* BaCuB2O5 (space group C2): a test of r²SCAN+U's magnetic order (no splitting calculated) (remark: not an altermagnet) mean AM spin splitting at the HSE06 level 0.000 eV